DFT results

SrCaTi$_2$O$_6$ (100) in I$\bar{4}$2m, t$_{film}$ = 10.8 Å | PBE | CBM depth below vacuum: 3.48 eV
Al$_2$NP (11$\bar{2}$0) in R3m, t$_{film}$ = 5.2 Å | PBE+D3(BJ) | CBM depth below vacuum: 4.51 eV
InGaAl2N4 in P3m1, (11-20) surface, 6.5 Å film | PBE | CBM depth below vacuum: 4.17 eV
potassium aluminum tetrafluoride (KAlF$_4$), (100)-oriented slab, approximately 7 Å thick, indexed in the ordered unit cell, with Br on the outermost F sites | PBE | CBM depth below vacuum: 2.59 eV
In$_3$GaAlAs$_5$ (11$\bar{2}$0) in R3m, t$_{film}$ = 8.4 Å | PBEsol | CBM depth below vacuum: 3.98 eV
In$_5$P$_2$As$_2$Sb (100) in Imm2, t$_{film}$ = 4.4 Å | PBE | CBM depth below vacuum: 3.63 eV
Pt$_2$SSe$_3$ in P2/m, 2D form, 1 monolayer | r²SCAN+rVV10 | CBM depth below vacuum: 4.67 eV
hafnium dioxide (HfO$_2$) in Pbca, (001) surface plane, t$_{film}$ = 5.1 Å | optB88-vdW | CBM depth below vacuum: 4.43 eV [measured: HfO2 (phase not stated): electron affinity = 2.5 eV]
In$_2$SeS in R3m, 2D form, 4-layer stack | RPBE+D3 (remark: doubtful) | CBM depth below vacuum: 4.35 eV
HfSiO4 in I41/amd, (110) surface, 11.6 Å film | HSE06@PBE | CBM depth below vacuum: 2.80 eV
CuPt-ordered GaAlAs$_2$ (11$\bar{2}$0) in R3m, t$_{film}$ = 16.0 Å | PBEsol | CBM depth below vacuum: 4.29 eV
WMoTe4 in Pmma, sheet, 2 layers | PBE | CBM depth below vacuum: 3.75 eV
Sr$_2$HfZrO$_6$ (100) in I4/m, t$_{film}$ = 11.5 Å | PBEsol | CBM depth below vacuum: 2.12 eV
Pb3STe2 in P-3m1, (10-10) surface, 15.6 Å film | PBEsol | CBM depth below vacuum: 4.07 eV
zinc-blende GaP in F-43m, (110) surface, 3.8 Å film | HSE06@PBE | CBM depth below vacuum: 3.47 eV [measured: electron affinity = 3.45 eV (single crystal, (110) face, cleaved surface, approximate preliminary value, photoemission)]
Al$_5$AsSb$_4$ (11$\bar{2}$0) in R3m, t$_{film}$ = 6.4 Å | PBE+D3(BJ) | CBM depth below vacuum: 4.80 eV
HfTiS$_2$Se$_2$ in Pm, 2D form, 2-layer stack | r²SCAN+rVV10 | CBM depth below vacuum: 5.56 eV
Ag3AuS2 in R32, (0001) surface, 11.0 Å film | LDA | CBM depth below vacuum: 5.14 eV
YScAlN3 in P3m1, (11-20) surface, 8.0 Å film | HSE06 | CBM depth below vacuum: 1.98 eV
InGa$_2$Al$_2$As$_5$ (010) in Cm, t$_{film}$ = 6.2 Å | PBE+D3(BJ) | CBM depth below vacuum: 4.71 eV
chalcopyrite copper indium diselenide (110), t$_{film}$ = 6.1 Å | PBEsol | CBM depth below vacuum: 4.53 eV [measured: CuInSe2 (I-42d): electron affinity = 4.58 eV]
alpha-quartz germanium oxide (0001), t$_{film}$ = 9.5 Å | optB88-vdW | CBM depth below vacuum: 5.06 eV
LiBiCl4 in C2/m, sheet, 2 layers | r²SCAN+D3(BJ) | CBM depth below vacuum: 4.48 eV
BiSbSTe2, sheet | HSE06@PBE | CBM depth below vacuum: 4.22 eV